DFT results

intermetallic Ta6Al7 (R-3m) by r2SCAN → heat of formation -0.3 eV/atom
intermetallic Ba2CdIn7 (P-4m2) by MS0 (remark: doubtful: it includes the strain energy of another functional's geometry) → heat of formation -0.5 eV/atom
Mo2S2SeTe, two-dimensional structure by r2SCAN → heat of formation -0.7 eV/atom
intermetallic TiIn7 (Fm-3m) by SevenNet-l3i5 (machine-learned potential) → heat of formation 0.0 eV/atom